Calculated properties

oxygen-vacancy–hydrogen complex near the interface of an amorphous HfO2 film on amorphous In2O3, distance from interface 1 into the amorphous HfO2: 1.0 Å by TASK (remark: one site in one model; shallow levels aren't counted; the passivant doesn't stay bonded at the defect; a nearby site is lower; a lower state of another sort isn't counted; its depth differs with its charge) -> equilibrium trap charge state with EF at Ev of a-In2O3 3 e, most stable charge state when EF lies at the CBM of a-In2O3 1 e